Computed values

## Ti₃NbFe₆Sb₄ (#35), (100) face
r2SCAN results
E_surf: 1.47 J/m^2